1. LaNb$_{2}$O$_{6}$ (Pmma), (101) facet: r²SCAN specific surface energy 0.99 J/m²
2. CuAl3PN5 (C2221), (601) surface: r²SCAN+rVV10 (remark: may be polar) specific surface energy 2.74 J/m²
3. strontium calcium orthosilicate (P2$_{1}$/c), (11$\bar{1}$) facet: r²SCAN (remark: perhaps lowered by a distortion) specific surface energy 0.93 J/m²
4. Sc3Zr4Ir4Cu3Sn3Sb4 (C2), (310) surface: r²SCAN (remark: may be polar) specific surface energy 1.76 J/m²